| Compound | Space group | Case | Method | Remark | a_iso(²⁷Al) [MHz] | ²⁷Al dipolar hyperfine coupling b (A∥ = a_iso + 2b) [MHz] |
|---|---|---|---|---|---|---|
| wurtzite AlN | P63mc | Mo on Al's site, charge +2, spin 1/2, about Cs symmetry, nucleus: Al with 4 N at 1.86 to 1.94 Å, 3.21 Å from the atom with the most spin, mean of 2 alike | DD-PBE0 on HSE06 geometries | the isotropic part lacks core polarization | 18.3 | 1.90 |
| alpha-aluminum(III) oxide | - | Al-site Zr paired with Al-site Zn, charge +1, spin 1/2, about C1 symmetry, nucleus: Al with 6 O at 1.85 to 1.96 Å, 1.93 Å from the atom with the most spin | r²SCAN on HSE06 geometries | the isotropic part lacks core polarization | -13.4 | 0.63 |